DFT results

Calculations on V_O near the interface of orthorhombic Hf0.5Zr0.5O2 with its (100) face on amorphous Al2O3 (mixed Al/Hf/Zr coordination (2/1/1), 0.1 Å inside a-Al2O3 from interface 2) with DFT-HSE06 (remark: one site in one model; the glass itself may hold the carrier; a broken-symmetry spin state; this method missed its lab check) yield a vertical level above valence band of orthorhombic Hf0.5Zr0.5O2 (charge -2 to -1) of 4.42 eV, a relaxation energy after the vertical transition (charge -2 to -1) of 0.90 eV and a mass-weighted displacement ΔQ between the charge states (-1/-2) of 3.6 amu^½ Å.